At the derived from G₀W₀@r2SCAN (with r2SCAN's spin-orbit coupling added) level, AuNa5Sb2 (R-3m, no. 166) shows a theoretical absolute difference between the G0W0+SOC band gap and 0.8 eV of 0.08 eV.